First-principles data

gas-phase oxidative addition of HI to Mo(CH2CHCHCH2)2 to form MoH(CH2CHCHCH2)2I | r2SCAN-D4//ωB97X-D3(BJ) (remark: the same calculation in ωB97M-V missed its lab check on transition metals' reaction enthalpies; a species has a lower, rearranged form) | enthalpy change from reactants to products at 298 K -184.0 kJ/mol